First-principles data

Mo4CrFe3Si4 (Pm) was studied in r²SCAN, where its formation energy from the elements equals -0.28 eV per atom.

Ti<sub>3</sub>PtP<sub>2</sub> (Pnma) was studied in r2SCAN+rVV10, where its formation energy from the elements equals -1.03 eV per atom.

MnAu<sub>6</sub>Zn (Cm) was studied in r²SCAN, where its formation energy from the elements equals -0.17 eV per atom.

GaSiO<sub>2</sub> (C2) was studied in r²SCAN, where its formation energy from the elements equals -2.20 eV per atom.

Within r2SCAN+rVV10, ZnGaSnSb3 (R3m) is found to have a formation energy from the elements of 0.01 eV per atom.

Within r²SCAN, ordered Sn<sub>0.25</sub>Ge<sub>0.25</sub>Si<sub>0.5</sub> (Cmcm) is found to have a formation energy from the elements of 0.08 eV per atom.

Within r²SCAN, AuGaSiO<sub>5</sub> (P1) is found to have a formation energy from the elements of -1.76 eV per atom.

ZnScNb<sub>2</sub>N<sub>5</sub> (Cmcm) was studied in r²SCAN, where its formation energy from the elements equals -1.06 eV per atom.

Within r²SCAN, Co<sub>2</sub>Pd<sub>7</sub>Te<sub>6</sub> (C2) is found to have a formation energy from the elements of -0.27 eV per atom.

Within r²SCAN, Li<sub>2</sub>Ti<sub>5</sub>Se<sub>8</sub> (C2/m) is found to have a formation energy from the elements of -1.38 eV per atom.

CrPoAt (P2<sub>1</sub>/m) was studied in r2SCAN+rVV10, where its formation energy from the elements equals -0.30 eV per atom.

Within r²SCAN, Co<sub>4</sub>Rh<sub>5</sub>Be<sub>3</sub> (P4/mmm) is found to have a formation energy from the elements of -0.31 eV per atom.